Computed values

compound, case, functional, remark, ΔE_m for migration in the (0 0 1) plane [eV]
4H-SiC, "O–vacancy pair moving on the C sublattice, doubly positive", RPA+ on HSE06's orbitals, this method missed its lab check, 4.18